DFT results

Q: What does r2SCAN meta-GGA give for SrRh2O4 (space group Pmmn)?
A: The elastic modulus c11 is 240 GPa, the elastic modulus c12 is 76.3 GPa, the elastic modulus c13 is 108 GPa, the elastic modulus c22 is 210 GPa, the elastic modulus c23 is 82.2 GPa and the elastic modulus c33 is 248 GPa.

Q: What does r2SCAN meta-GGA give for Y3NiPt2 (space group P21/m)?
A: The elastic modulus c11 is 143 GPa, the elastic modulus c12 is 97.7 GPa, the elastic modulus c13 is 67.4 GPa, the elastic modulus c22 is 133 GPa, the elastic modulus c23 is 89.7 GPa and the elastic modulus c33 is 119 GPa.

Q: What does r2SCAN+U give for Sr3NiInO6 (space group C2/c)?
A: The elastic modulus c11 is 221 GPa, the elastic modulus c12 is 74.4 GPa, the elastic modulus c13 is 88.3 GPa, the elastic modulus c22 is 199 GPa, the elastic modulus c23 is 61.5 GPa and the elastic modulus c33 is 209 GPa.

Task: estimate the r2SCAN meta-GGA result for BaZn3 (space group Pmmn).
Answer: elastic modulus c44 14.6 GPa, elastic modulus c55 12.7 GPa and elastic modulus c66 25.7 GPa

Task: estimate the r2SCAN+rVV10 result for ordered Hg0.8Zn0.2Te (space group R3m).
Answer: elastic modulus c11 67.0 GPa, elastic modulus c12 33.8 GPa, elastic modulus c13 30.9 GPa, elastic modulus c33 75.2 GPa, elastic modulus c44 12.7 GPa and elastic modulus c14 -6.0 GPa

Task: estimate the r2SCAN+rVV10 result for Sr6AsP3 (space group P21/c).
Answer: elastic modulus c11 55.3 GPa, elastic modulus c12 24.8 GPa, elastic modulus c13 16.5 GPa, elastic modulus c22 81.1 GPa, elastic modulus c23 21.0 GPa and elastic modulus c33 45.2 GPa

Task: estimate the r2SCAN+U result for SrMgCo2F8 (space group P2/m).
Answer: elastic modulus c44 25.2 GPa, elastic modulus c55 74.4 GPa, elastic modulus c66 31.0 GPa, elastic modulus c15 7.8 GPa, elastic modulus c25 22.7 GPa and elastic modulus c35 13.7 GPa

Q: What does r2SCAN meta-GGA give for Cs2Rb2IrO4 (space group C2/m)?
A: The elastic modulus c46 is 1.1 GPa.

Task: estimate the r2SCAN meta-GGA result for Sc4ON (space group Imma).
Answer: elastic modulus c11 222 GPa, elastic modulus c12 33.0 GPa, elastic modulus c13 87.3 GPa, elastic modulus c22 205 GPa, elastic modulus c23 90.6 GPa and elastic modulus c33 156 GPa

Q: What does r2SCAN meta-GGA give for La3PbC (space group Pm-3m)?
A: The elastic modulus c11 is 132 GPa, the elastic modulus c12 is 29.5 GPa and the elastic modulus c44 is 37.6 GPa.

Q: What does r2SCAN meta-GGA give for Hf2TiSe4 (space group C2/m)?
A: The elastic modulus c46 is 12.4 GPa.

Q: What does r2SCAN meta-GGA give for La2PdSn4 (space group Amm2)?
A: The elastic modulus c44 is 37.2 GPa, the elastic modulus c55 is 40.6 GPa and the elastic modulus c66 is 40.2 GPa.

Q: What does r2SCAN+U give for Co2As2O5 (space group P-1)?
A: The elastic modulus c45 is -5.8 GPa, the elastic modulus c46 is -2.0 GPa and the elastic modulus c56 is -6.4 GPa.

Task: estimate the r2SCAN meta-GGA result for MgPt6Sn (space group P4/mmm).
Answer: elastic modulus c11 294 GPa, elastic modulus c12 176 GPa, elastic modulus c13 176 GPa, elastic modulus c33 289 GPa, elastic modulus c44 90.7 GPa and elastic modulus c66 95.8 GPa

Task: estimate the r2SCAN meta-GGA result for ScMgInAl (space group Pmmm).
Answer: elastic modulus c11 137 GPa, elastic modulus c12 39.9 GPa, elastic modulus c13 45.7 GPa, elastic modulus c22 134 GPa, elastic modulus c23 27.3 GPa and elastic modulus c33 135 GPa

Task: estimate the r2SCAN+rVV10 result for La6Sb3As2P (space group C2/m).
Answer: elastic modulus c11 145 GPa, elastic modulus c12 23.7 GPa, elastic modulus c13 25.8 GPa, elastic modulus c22 111 GPa, elastic modulus c23 57.9 GPa and elastic modulus c33 110 GPa

Q: What does r2SCAN+rVV10 give for Li2TlBiBr6 (space group R-3)?
A: The elastic modulus c11 is 33.1 GPa, the elastic modulus c12 is 11.8 GPa, the elastic modulus c13 is 9.7 GPa, the elastic modulus c33 is 20.6 GPa, the elastic modulus c44 is 6.5 GPa and the elastic modulus c14 is -1.0 GPa.

Q: What does r2SCAN+U give for LiCrSi2O6 (space group C2/c)?
A: The elastic modulus c46 is -9.2 GPa.

Q: What does r2SCAN meta-GGA give for TiTa6W5 (space group Immm)?
A: The elastic modulus c11 is 350 GPa, the elastic modulus c12 is 181 GPa, the elastic modulus c13 is 191 GPa, the elastic modulus c22 is 358 GPa, the elastic modulus c23 is 171 GPa and the elastic modulus c33 is 351 GPa.

Task: estimate the r2SCAN+rVV10 result for C14H18Cl4MoN2 (space group C2/m).
Answer: elastic modulus c44 3.7 GPa, elastic modulus c55 13.5 GPa, elastic modulus c66 5.4 GPa, elastic modulus c15 3.0 GPa, elastic modulus c25 2.8 GPa and elastic modulus c35 -0.4 GPa

Q: What does r2SCAN meta-GGA give for lanthanum zirconium oxide (La2Zr2O7) (space group C2/m)?
A: The elastic modulus c46 is 19.4 GPa.

Q: What does r2SCAN meta-GGA give for Ag3ZnF7 (space group Cm)?
A: The elastic modulus c44 is 21.3 GPa, the elastic modulus c55 is 17.0 GPa, the elastic modulus c66 is 20.8 GPa, the elastic modulus c15 is 14.3 GPa, the elastic modulus c25 is -7.1 GPa and the elastic modulus c35 is 2.6 GPa.

Q: What does r2SCAN meta-GGA give for Ca2PtSi3 (space group Fmmm)?
A: The elastic modulus c44 is 36.3 GPa, the elastic modulus c55 is 67.9 GPa and the elastic modulus c66 is 36.2 GPa.

Task: estimate the r2SCAN meta-GGA result for Zr2CoP (space group Amm2).
Answer: elastic modulus c44 90.7 GPa, elastic modulus c55 93.9 GPa and elastic modulus c66 123 GPa

Q: What does r2SCAN meta-GGA give for BaIr2Ga5 (space group Immm)?
A: The elastic modulus c44 is 26.5 GPa, the elastic modulus c55 is 26.4 GPa and the elastic modulus c66 is 52.4 GPa.

Task: estimate the r2SCAN+rVV10 result for C6H10Cl2Cu2N2O2 (space group C2/c) (remark: elastically unstable).
Answer: elastic modulus c44 0.7 GPa, elastic modulus c55 5.3 GPa, elastic modulus c66 5.2 GPa, elastic modulus c15 -4.7 GPa, elastic modulus c25 2.2 GPa and elastic modulus c35 2.1 GPa

Q: What does r2SCAN+rVV10 give for Cs3SbBr6 (space group P4_2/m)?
A: The elastic modulus c11 is 28.8 GPa, the elastic modulus c12 is 12.5 GPa, the elastic modulus c13 is 9.8 GPa, the elastic modulus c33 is 25.8 GPa, the elastic modulus c44 is 8.1 GPa and the elastic modulus c66 is 7.8 GPa.

Q: What does r2SCAN+rVV10 give for C10H22O2Sn (space group P-1)?
A: The elastic modulus c11 is 25.6 GPa, the elastic modulus c12 is 2.4 GPa, the elastic modulus c13 is 5.8 GPa, the elastic modulus c22 is 15.0 GPa, the elastic modulus c23 is 7.4 GPa and the elastic modulus c33 is 21.5 GPa.

Q: What does r2SCAN+rVV10 give for C16H20N4O4 (space group P-1)?
A: The elastic modulus c11 is 19.4 GPa, the elastic modulus c12 is 8.6 GPa, the elastic modulus c13 is 15.3 GPa, the elastic modulus c22 is 21.1 GPa, the elastic modulus c23 is 14.4 GPa and the elastic modulus c33 is 43.1 GPa.

Q: What does r2SCAN+rVV10 give for TaVSe3 (space group C2/m)?
A: The elastic modulus c11 is 44.2 GPa, the elastic modulus c12 is 10.1 GPa, the elastic modulus c13 is 8.8 GPa, the elastic modulus c22 is 195 GPa, the elastic modulus c23 is 24.5 GPa and the elastic modulus c33 is 225 GPa.

Task: estimate the r2SCAN meta-GGA result for Nb2W3Mo2 (space group C2/m).
Answer: elastic modulus c44 95.2 GPa, elastic modulus c55 114 GPa, elastic modulus c66 94.8 GPa, elastic modulus c15 -24.2 GPa, elastic modulus c25 0.1 GPa and elastic modulus c35 23.3 GPa

Q: What does r2SCAN meta-GGA give for Zr6BBi2 (space group P-62m)?
A: The elastic modulus c11 is 200 GPa, the elastic modulus c12 is 80.1 GPa, the elastic modulus c13 is 77.3 GPa, the elastic modulus c33 is 165 GPa and the elastic modulus c44 is 78.8 GPa.